When a near-interface O interstitial at Al₂O₃ on GaN(0001) (0.0 Å into the GaN from interface 2, the N face, (000-1), of GaN against Al2O3, bonded to 3 Ga at charge +2, bonded to 3 Al at charge -2) is calculated with hybrid DFT (HSE06) (remark: one site in one model; its depth differs with its charge; this method missed its lab check), the Et − Ev (0/-2), GaN is 1.67 eV, the energy from the 0/-2 defect transition level up to the GaN CBM is 1.54 eV, the Fermi level above the amorphous Al₂O₃ VBM at which charge states 0 and -2 have equal formation energy is 3.11 eV and the energy from the 0/-2 transition level up to the amorphous Al₂O₃ CBM is 2.33 eV.

We ran DFT (r2SCAN) on V_Ga close to the coherent Al₀.₅Ga₀.₅N/GaN(0001) heterointerface, Al₀.₅Ga₀.₅N strained to GaN (4.2 Å into the GaN from interface 2, the N face, (000-1), of GaN against Al0.5Ga0.5N, at a site bonded to 4 N) (remark: one site in one model; the defect moves or rebonds away from this site; the same calculation in HSE06 missed its lab check) and found that its Et − Ev (+3/0), GaN is 0.11 eV.

When V_Ga near the interface of Al₂SiO₅ with the (0001) face of GaN (6.1 Å into the GaN from interface 1, the Ga face, (0001), of GaN against Al2SiO5, at a site bonded to 4 N) is calculated with HISS (remark: one site in one model; the defect moves or rebonds away from this site; the same calculation in HSE06 missed its lab check), the Et − Ev (+2/0), GaN is 1.55 eV.

We ran TASK on V_Ga near the interface of HfO₂ with the (0001) face of GaN (3.5 Å into the GaN from interface 1, the Ga face, (0001), of GaN against HfO2, at a site bonded to 4 N) (remark: one site in one model; the defect moves or rebonds away from this site; includes a wider rearrangement of the stack; the same calculation in HSE06 missed its lab check) and found that its Et − Ev (+3/+2), GaN is 0.83 eV and its Et − Ev (+2/-2), GaN is 1.05 eV.

We ran hybrid DFT (HSE06) on oxygen vacancy near the SiO₂/GaN(11̄00) interface (1.5 Å into the amorphous SiO2 from interface 1, at a site bonded to 2 Si) (remark: one site in one model; one charge is only metastable; the defect moves or rebonds away from this site; a nearby site is lower; a lower state of another sort isn't counted; this method missed its lab check) and found that its Et − Ev (+2/+1), GaN is 4.26 eV, its energy from the +2/+1 defect transition level up to the GaN CBM is -1.05 eV, its Fermi level above the amorphous SiO₂ VBM at which charge states +2 and +1 have equal formation energy is 5.20 eV and its energy from the +2/+1 transition level up to the amorphous SiO₂ CBM is 2.27 eV.

We ran HISS on substitutional F on the N site near the interface of Si₃N₄ on the polar faces of GaN (1.2 Å into the GaN from interface 1, the Ga face, (0001), of GaN against Si3N4) (remark: one site in one model; the same calculation in HSE06 missed its lab check) and found that its Et − Ev (+2/0), GaN is 3.09 eV.